Simulation summary

PBEsol+DMFT gives a (001)-oriented surface of orthorhombic Al8Rh2Fe (Immm, #71) (film thickness 5.3 Å) (remark: not the ground state) a largest screened d-shell local moment in the paramagnetic phase of 0.531 Bohr magnetons, an instantaneous d-shell moment (maximum over sites) of 1.827 Bohr magnetons and a quasiparticle mass renormalization of 1.283.